Calculated properties

According to r2SCAN+rVV10, monolayer ZrS2 on a polar monolayer of CuBiP2S6 (√3×√3 on 1×1 cells, rotated by 30°, the polar layer strained to fit, the polar layer's dipole towards ZrS2, which lies on its side with the Cu) (remark: not checked against measurements) has a valence band maximum relative to the vacuum above (at 0.47 of the way from Γ to M in the supercell's folded zone) of -6.137 eV, a VBM weight on layer 1 from the bottom of 99 %, a VBM weight on layer 2 from the bottom of 1 %, a conduction band minimum at M of the folded supercell zone, referenced to the vacuum above of -5.296 eV, a layer 1 contribution to the CBM (layers counted from the bottom) of 2 % and a layer 2 contribution to the CBM (layers counted from the bottom) of 98 %.
At the TASK level, N on O's site near the interface of amorphous Al2O3 on amorphous InGaZn4O7 (0.8 Å into the amorphous Al2O3 from interface 1, at a site bonded to 2 Al + 1 Zn) (remark: one site in one model; one charge is only metastable; the glass itself may hold the carrier; the same calculation in HSE06 missed its lab check) shows a Fermi level above the amorphous InGaZn4O7 VBM at which charge states +1 and 0 have equal formation energy of -0.65 eV.
At the GGA-PBEsol level, yttrium-doped tetragonal Hf0.25Zr0.75O2 (space group P42/nmc) with Y on 6.25% of its cation sites and compensating vacancies on 1.56% of its O sites (zero pressure, one Zr23Hf7Y2O63 SQS) shows a shortest lattice parameter of the pseudocubic cell of 5.078 Å, a second-longest pseudocubic lattice parameter of 5.086 Å and a maximum pseudocubic lattice parameter of 5.157 Å.
According to rev-vdW-DF2, an ordered monolayer of the phosphonic acid C6H7O3P (R-PO(OH)2 → RPO3H* + ½ H2, R = phenyl) on adsorbate-free Pd(111) surface (4.36 molecules per square nanometre, with 2 in the computational cell) (remark: r2SCAN+rVV10's magnetism here may be an artefact; without spin, though the layer may be magnetic) has an average number of bonds to the surface of 2.5 per molecule and an average length of the bonds between the molecule's oxygen and surface palladium of 2.23 Å.
According to G0W0@ωB97X-D3(BJ)//ωB97X-D3(BJ), gaseous InOCl (name: chlorooxoindium) has an E_B of occupied level 1 (numbered from the HOMO, degenerate levels grouped) of 9.9 eV.
According to ωB97M-V/SMD//B3LYP-D4, the first activated complex in the rupture of the Ge-O bond of the GeO2 model cluster Ge(OH)3-OGe(OH)3 by the F⁻ anion in aqueous medium (4 further explicit waters, etchant at 1 mol/L, associative path; at this point: Ge-F forms) has a WBI of the Ge–O bond to the leaving group of 0.73, a charge of the central Ge in Knizia's intrinsic atomic orbital scheme of 1.74 e, an IAO charge q(O) of the leaving atom of -0.94 e and a bond order (Wiberg) of the nascent Ge–F bond of 0.20.
According to r2SCAN-D4//ωB97X-D3(BJ), the reactant complex (RC) of the protolysis Rh(CH3O)2Cl(g) + CH3OH(g) → Rh(CH3O)3(g) + HCl(g) (singlet spin state) (remark: not checked against measurements) has an enthalpy relative to the separated reactants at 298 K of -54.1 kJ/mol.
At the DD-PBE0 on HSE06 geometries level, the (Mg_C–B_C) defect complex in cubic diamond (carbon) (charge 0, spin 1/2, about Cs symmetry, nucleus: C with 4 C at 1.48 to 1.55 Å, 1.48 Å from the atom with the most spin) shows a ¹³C Fermi contact term a of -15.4 MHz, a ¹³C anisotropic hyperfine parameter b (A∥ = a + 2b) of 1.46 MHz and a net spin within the atom's Voronoi cell of 0.001 electrons.
At the harmonic transition-state theory on optB88-vdW//rev-vdW-DF2 level, H2O* → OH* + H* on acac-precovered Mo(110) (2.3 acac/nm²) (1.75 nm² cell, acac: acetylacetonate) (remark: the same calculation in rev-vdW-DF2 missed its lab check on clean surfaces' barriers; the layer has a lower arrangement that the search missed; the barrier may be too high, as the path starts above the reactants' lowest state; any barrier to entering the layer is left out) shows a base-10 logarithm of the reaction probability per incident gas molecule at 300 °C, if not blocked by the layer of -2.2.
At the HSE06 on r2SCAN geometries level, an O atom (bonded to 3 In; 2.88 Å from the defect) at an O vacancy holding one H (charge -1; as H on metal; the missing O was bonded to 2 In and 2 Ga; nearest metals Ga at 2.3 Å, In at 2.3 Å, Ga at 2.5 Å, In at 2.7 Å and Ga at 2.8 Å) in amorphous In-Ga oxide (In:Ga = 1:1) (remark: such values missed their lab check; a learned potential made the glass; it may ionize in a larger cell; metals trap two of the electrons, and in HSE06 such forms are almost never as stable as charge +1) shows an electric quadrupole coupling constant C_Q of the O-17 nucleus of 5.11 MHz.
At the r2SCAN+rVV10 level, AlN in the wurtzite structure with 25% Mg and 25% Hf cation substitution in the form of all-dopant cation columns along the c direction (unstrained Al24Mg12Hf12N48 supercell) shows an effective coordination number of aluminum of 4.0, a mean bond length of aluminum atoms of 1.902 Å, an effective coordination number of magnesium of 3.9, a mean bond length of magnesium atoms of 2.081 Å, an effective coordination number of hafnium of 4.2 and a mean bond length of hafnium atoms of 2.075 Å.
At the optB88-vdW//rev-vdW-DF2 level, the reaction Ir(MeCp)(chd)* → Ir(cyclo[CH2CHCHCHCHCH])(MeCp)* + H* on Ir(211) precovered with 5.5 H per nm² (1.82 nm² cell, chd: 1,3-cyclohexadiene) (remark: the same calculation in rev-vdW-DF2 missed its lab check on clean surfaces' barriers; an adsorbate's ring lies on the surface, and has nearly left its metal) shows an activation energy (E_a) relative to the adsorbed reactant state of 0.56 eV.